Simulation summary

Task: estimate the r²SCAN ΔSCF on r²SCAN+rVV10 geometries result for a C atom (in C6H18N3Sn; bonded to 3 H and N; C-N 1.47 Å; one of 5 alike) of reacted Sn(NMe2)4 (split into C6H18N3Sn (on Ru) and C2H6N (on Ru)) on Ru(0001) with a quarter monolayer of atomic oxygen adsorbed at hcp hollows in a (2×2) arrangement (coverage 0.99 per nm²) (remark: its lab check passed, but had no case like this; other products may be lower).
Answer: core-level C 1s binding energy (from the Fermi level, calibrated to one measured line) 284.89 eV

Q: What does HSE06 ΔSCF on r²SCAN+rVV10 geometries give for a C atom (in C6H10; bonded to 2 H and 2 C; one of 2 alike) of reacted 3-hexyne (inserted into a surface Si-Si bond) on H-terminated Si(100)-(2×1) (one H per dimer atom) (coverage 0.85 per nm²) (remark: other products may be lower)?
A: The core-level C 1s binding energy (from the vacuum level of the adsorbate-free surface, calibrated to one measured line) is 289.52 eV.

Task: estimate the RPBE ΔSCF on r²SCAN+rVV10 geometries result for a C atom (bonded to 2 H and C, and to 3 Mo of the surface) of intact adsorbed C2H4 on Mo(110) slab with a p(2×1) array of O adatoms in threefold-coordinated hollows (½ monolayer) (coverage 0.89 per nm²) (remark: a bond of the surface opens).
Answer: core-level C 1s binding energy (from the Fermi level, calibrated to one measured line) 284.05 eV

Task: estimate the HSE06 ΔSCF on r²SCAN+rVV10 geometries result for a C atom (in C9H17HfN2O3; bonded to H, O and 2 C; one of 2 alike) of the adsorbed product of the step O-Hf(C5H5)(NMe2)2* + O3 → O-Hf(NMe2)2(C5H5O3)* (earlier: HfCp(NMe2)3 binds at O-H and loses NMe2 as HNMe2) on hydroxylated m-HfO2(-111) with terminal and bridging OH coverages of 2.3 and 2.3 nm⁻² (coverage 0.76 per nm²) (remark: its lab check passed, but had no case like this; the product may have lower forms).
Answer: core-level C 1s binding energy (from the vacuum level of the adsorbate-free surface, calibrated to one measured line) 291.57 eV

Q: What does HSE06 ΔSCF on r²SCAN+rVV10 geometries give for a C atom (in a molecule with no bond to the surface; bonded to 3 H and C) of intact adsorbed butanal on (101) surface of α-cristobalite SiO2 with a single-silanol density of 4.9 nm⁻² (coverage 0.61 per nm²) (remark: its lab check passed, but had no case like this; at best metastable, as a reacted form is lower)?
A: The core-level C 1s binding energy (from the vacuum level of the adsorbate-free surface, calibrated to one measured line) is 290.45 eV.

Task: estimate the r²SCAN ΔSCF on r²SCAN+rVV10 geometries result for a C atom (bonded to 3 H and N; one of 2 alike) of intact adsorbed HNMe2 on amorphous Al2O3 with a surface OH density of 7.2 nm⁻² (coverage 0.90 per nm²) (remark: one small patch, and a learned potential made the glass; the surface is metastable, as it has a lower form).
Answer: core-level C 1s binding energy (from the vacuum level of the adsorbate-free surface, calibrated to one measured line) 291.45 eV

Q: What does PBEsol ΔSCF on r²SCAN+rVV10 geometries give for a C atom (bonded to 3 H and Zn; one of 2 alike) of gaseous dimethylzinc (ZnMe2) (isolated molecule) (remark: its lab check passed, but lacked some of these elements)?
A: The core-level C 1s binding energy (from the vacuum level, calibrated to one measured line) is 289.69 eV and the core-level C 1s binding-energy shift (relative to C bonded to 4 H in gaseous CH4) is -1.15 eV.

Q: What does r²SCAN ΔSCF on r²SCAN+rVV10 geometries give for a C atom (in C3H8Si; bonded to 2 H and Si, and to Si of the surface) of reacted SiMe3Cl (split into C3H8Si (on N and Si), H (on N) and Cl (on Si)) on bare β-Si3N4(0001) (coverage 0.67 per nm²) (remark: its lab check passed, but had no case like this; the surface is metastable, as it has a lower form; other products may be lower)?
A: The core-level C 1s binding energy (from the vacuum level of the adsorbate-free surface, calibrated to one measured line) is 288.82 eV.

Q: What does RPBE ΔSCF on r²SCAN+rVV10 geometries give for a C atom (bonded to H, 2 C and Ru; C-C 1.42 to 1.47 Å, C-Ru 2.17 Å) of intact adsorbed Ru(EtCp)2 on W(110) (clean surface) (coverage 0.88 per nm²) (remark: its lab check passed, but had no case like this; partly dissociated, with a bond stretched by over 18%)?
A: The core-level C 1s binding energy (from the Fermi level, calibrated to one measured line) is 284.21 eV.

Task: estimate the r²SCAN ΔSCF on r²SCAN+rVV10 geometries result for a C atom (bonded to O and 2 C; one of 6 alike) of gaseous tris(acetylacetonato)aluminium (Al(acac)3) (isolated molecule) (remark: its lab check passed, but lacked some of these elements).
Answer: core-level C 1s binding energy (from the vacuum level, calibrated to one measured line) 292.11 eV, core-level C 1s binding-energy shift (relative to C bonded to 4 H in gaseous CH4) 1.27 eV, initial-state part of the C 1s shift (relative to C bonded to 4 H in gaseous CH4) 2.73 eV and final-state (screening) part of the C 1s shift (relative to C bonded to 4 H in gaseous CH4) -1.46 eV

Task: estimate the HSE06 ΔSCF on r²SCAN+rVV10 geometries result for a C atom (bonded to 3 H and C; one of 2 alike) of gaseous diethylamine (HNEt2) (isolated molecule).
Answer: core-level C 1s binding energy (from the vacuum level, calibrated to one measured line) 290.55 eV and core-level C 1s binding-energy shift (relative to C bonded to 4 H in gaseous CH4) -0.29 eV

Task: estimate the HSE06 ΔSCF on r²SCAN+rVV10 geometries result for a C atom (in C4H12NSi; bonded to 3 H and Si; one of 2 alike) of reacted SiMe2(NMe2)2 (split into C4H12NSi (on Al and N) and C2H6N (on Al)) on clean AlN(10-10) slab (coverage 1.08 per nm²) (remark: its lab check passed, but had no case like this; other products may be lower).
Answer: core-level C 1s binding energy (from the vacuum level of the adsorbate-free surface, calibrated to one measured line) 289.03 eV